Calculated properties

Ti$_3$Al$_2$(107) slab in #139 by r2SCAN -> surface energy 1.97 J/m²
CuAuS3 in C2/c by r2SCAN -> shear modulus 10 GPa, Young's modulus 27 GPa